DFT results

DFT (r2SCAN) gives RhAl (CsCl prototype), Σ5 (310)[001] symmetric tilt GB, Mg on Rh site (substituting for Rh 2.1 Å from the boundary plane, one solute atom per 0.84 nm²) (remark: not checked against measurements) a bulk-to-segregation-site energy difference for the solute, substitutional in bulk RhAl as reference (negative = exothermic segregation) of -0.70 eV. DFT (r2SCAN) predicts that Ru replacing Rh at the coincidence interface of RhAl(110) with O-terminated α-quartz SiO<sub>2</sub>(0001) (substituting for Rh 3.2 Å from the interface plane, one solute atom per 1.25 nm², matched at 10:6 surface cells, rotated by 0°, SiO2 strained by 0.9% and -1.1%) (remark: not checked against measurements; an idealized interface, with no sites tried inside the SiO2; the partner has distorted) has a bulk-to-segregation-site energy difference for the solute, substitutional in bulk RhAl as reference (negative = exothermic segregation) of 0.51 eV.